LAK + Boltzmann transport with a constant mean free path run on Na1 O4 Pt3 (Pm-3n, #223), crystal structure from r2SCAN (remark: the same calculation in r2SCAN missed its lab check) finished: ordinary weak-field Hall coefficient at 295 K (negative if electron-like) = 0.122 ×10⁻¹⁰ m³/C
PBEsol + Boltzmann transport with a constant mean free path run on YAu2Si2 (I4/mmm), r2SCAN structure (remark: the same calculation in r2SCAN missed its lab check) finished: ordinary weak-field Hall coefficient at 295 K (negative if electron-like) (field along a) = 3.56 ×10⁻¹⁰ m³/C, ordinary weak-field Hall coefficient at 295 K (negative if electron-like) (field along c) = 2.67 ×10⁻¹⁰ m³/C, ordinary weak-field Hall coefficient at 295 K (negative if electron-like) (averaged over directions) = 3.26 ×10⁻¹⁰ m³/C
PBEsol + Boltzmann transport with a constant relaxation time run on LaRu4B4 (P42/n), r2SCAN structure (remark: the same calculation in r2SCAN missed its lab check on Hall coefficients for a constant mean free path) finished: ordinary weak-field Hall coefficient at 295 K (negative if electron-like) (field along a) = 10.1 ×10⁻¹⁰ m³/C, ordinary weak-field Hall coefficient at 295 K (negative if electron-like) (field along c) = 2.27 ×10⁻¹⁰ m³/C, ordinary weak-field Hall coefficient at 295 K (negative if electron-like) (averaged over directions) = 7.47 ×10⁻¹⁰ m³/C
LAK + Boltzmann transport with a constant relaxation time run on C15 ZrMo2 (Fd-3m), r2SCAN structure (remark: the same calculation in r2SCAN missed its lab check on Hall coefficients for a constant mean free path) finished: ordinary weak-field Hall coefficient at 295 K (negative if electron-like) = 1.03 ×10⁻¹⁰ m³/C